First-principles data

| Compound | Space group | Method | Magnetic moment [μ_B/atom] |
|---|---|---|---|
| Mo4Al3Ge5 | P3_212 | r²SCAN | 0.00 |